Calculated properties

CdInSbTe in R3m / HSE06 / calculated minimum direct band gap 0.82 eV